Q: What does HSEsol give for PtNiF₆ (No. 148) (remark: doubtful: the cell and its end members may not have kept one structure)?
A: The ΔH_mix relative to PtF₃ (R3̄c) and NiF₃ (R3̄c) is -367.7 meV atom⁻¹.